* the gas-phase dissociative electron attachment e⁻ + Sc(NEtMe)2(OH) → Sc(NEtMe)(OH)⁻ (rearranged) + NEtMe: r2SCAN-D4//ωB97X-D3(BJ) (remark: not checked against measurements) thermochemical threshold energy at 0 K 3.01 eV
* gas-phase conversion of Ta(CH3)Cl4 to TaCl5 via protonolysis by HCl with release of CH4: PW6B95-D3(BJ)//ωB97X-D3(BJ) (remark: the same calculation in ωB97M-V missed its lab check on activation energies) activation enthalpy at 298 K (from separated reactants, singlet path) 24.4 kJ/mol